Calculated properties

Compound; Symmetry; System; Method; Result
AuZnGe; F-43m; substitutional nickel impurity at the zinc site (Ni(Zn)), site fraction 1/8; hybrid DFT (HSE06); density of states within about 0.4 eV of the Fermi level 0.296 states/eV per atom
ordered Hf0.5Ti0.5Si2; Pmma; -; DFT (LDA); density of states within about 0.4 eV of the Fermi level 0.285 states/eV per atom
MnNi6Al; P4/mmm; -; DFT-PBEsol; "density of states within about 0.4 eV of the Fermi level 1.037 states/eV per atom; spin polarisation near the Fermi level 1.80 %; largest spin moment on one atom 3.000 μB"
D019 WIr3; -; -; rev-vdW-DF2; density of states within about 0.4 eV of the Fermi level 0.545 states/eV per atom